First-principles data

With vdW-DF3-opt2, we obtain for sodium metaborate (Cmc21) (uniaxial strain ε = -1.5% along [010]) a computed band gap of 4.0 eV.
With HSEsol, we obtain for BaLa (P-6m2) (at the lattice parameters of BaSr) a density of states within about 0.2 eV of the Fermi level of 2.015 states/eV per atom and a mean Fermi velocity of 2.053 10⁵ m/s.
With r²SCAN, we obtain for MgRh5 (P-62m) a volume of 14 Å³/atom.
With r²SCAN, we obtain for B3N2As (I-4m2) (uniaxial strain ε = +0.75% along [110]) (remark: without LO-TO splitting) a top optical phonon of 1004 cm-1.
Calculations on Cs2Ga2As2O (C2/m) (+4.5% shear strain between [100] and [010]) with PBE0 yield a computed band gap of 2.3 eV.
Calculations on Cu2CdSiSSe3 (Cm) (-0.8% uniaxial strain along [100]) with GGA-PBEsol (remark: without LO-TO splitting) yield a top optical phonon of 457 cm-1.
With GGA-PBEsol, we obtain for Ga2PN (P-4m2) a volume of 15 Å³/atom.
With r²SCAN, we obtain for CdZn5S4Se2 (P3m1) (at the lattice parameters of MgZn5S4Se2) a mean distance to the nearest neighbour of 2.360 Å and a mean distance from the Cd site to its 4 nearest neighbours of 2.546 Å.
Calculations on CsClF (I4/mmm) with GGA-PBEsol yield an elastic constant C33 of 52.32 GPa, an elastic constant C44 of 5.27 GPa, a Poisson's ratio (Hill average) of 0.319, a longitudinal speed of sound in a polycrystal of 2.910 km/s, a transverse speed of sound in a polycrystal of 1.500 km/s and an elastic Debye temperature of 165.0 K.
With vdW-DF3-opt1, we obtain for AlInGa4P4Sb2 (C2) an energy of formation of -0.2 eV/atom.
Calculations on MoCo2B2 (I4/mmm) with r²SCAN yield a volume of 9 Å³/atom.
With GGA-PBEsol, we obtain for Ge3Si (P-4m2) (under an applied pressure of 6 GPa) (remark: without LO-TO splitting) a top optical phonon of 425 cm-1.
With r²SCAN, we obtain for B2NP (R3m) (+4.5% equibiaxial strain in (10-10)) a computed band gap of 0.2 eV.
With BEEF-vdW, we obtain for RbAgPbF6 (P312) a computed band gap of 1.2 eV.
Calculations on MgNiCuSn (F-43m) with HSE yield an elastic constant C44 of 75.39 GPa, a Poisson's ratio (Hill average) of 0.312, a longitudinal speed of sound in a polycrystal of 4.763 km/s, a transverse speed of sound in a polycrystal of 2.490 km/s and an elastic Debye temperature of 335.5 K.
Calculations on SrCa2CuN (P4/mmm) with LAK yield an energy of formation of -0.4 eV/atom.
With MS-B86bl, we obtain for InSeS (P21/c) a volume of 28 Å³/atom.
Calculations on ZrMoSi2 (Pmm2) with GGA-PBEsol yield a Poisson's ratio (Hill average) of 0.324, a longitudinal speed of sound in a polycrystal of 6.236 km/s, a transverse speed of sound in a polycrystal of 3.183 km/s and an elastic Debye temperature of 420.9 K.
With r²SCAN, we obtain for PtAu4 (I4/m) (-0.75% equibiaxial strain in (100)) a lattice constant c of 4.075 Å, a density of 19.24 g/cm³, a mean distance to the nearest neighbour of 2.860 Å, a shortest distance from Pt to its first shell of neighbours of 2.864 Å, a longest distance from Pt to its first shell of neighbours of 2.893 Å and a strain normal to the (100) plane of 1.228 %.
In the lab, unstrained BeTe (F-43m) shows a band gap of 2.8 eV (indirect). With r²SCAN, we obtain for B3 beryllium telluride (uniaxial strain ε = -2.25% along [110]) a computed band gap of 2.2 eV.
With PET-MAD-S 1.6+D3(BJ) (machine-learned potential), we obtain for Ca2H2BrI (P4mm) a bulk modulus of 31 GPa.
Calculations on BaPdO3 (P63mc) with MACE-MPA-0 (machine-learned potential) yield a volume of 16 Å³/atom.
With PET-MAD-S 1.6 (machine-learned potential), we obtain for Na2CdSnBr6 (R3) a bulk modulus of 24 GPa.
With r2SCAN+rVV10, we obtain for SiSSe (Ima2) (-1% equibiaxial strain in (010)) an energy relative to the unstrained cell of 0.883 meV/atom and a mean in-plane stress, positive in tension of -0.536 GPa.